DFT-r2SCAN predicts that an O atom (bonded to 1 Ga and 3 Zn; 2.96 Å from the defect) at an O vacancy holding one H (charge -1; as H on metal; the missing O was bonded to 1 Ga and 3 Zn; nearest metals Ga at 1.8 Å, Zn at 1.9 Å, Zn at 2.2 Å, Zn at 2.6 Å and Zn at 3.3 Å) in non-crystalline In–Ga–Zn oxide with [In]:[Ga]:[Zn] = 1:3:6 (remark: such values missed their lab check; a learned potential made the glass; metals trap two of the electrons, and in HSE06 such forms are almost never as stable as charge +1) has a ¹⁷O quadrupole coupling constant (C_Q) of 3.36 MHz and an EFG asymmetry parameter η of 0.15.

ωB97M-V/C-PCM//B3LYP-D4 gives the aqueous reaction H2O2 + Si(GeH3)2(SiH3)(SiH2OH) → H2O + Si(GeH3)2(SiH3)(OSiH2OH) (undissociated molecules at 1 mol/L in pure water, no explicit solvent) (remark: checked against only a few measurements) a G(products) − G(reactants) at 25 °C of -502.3 kJ/mol.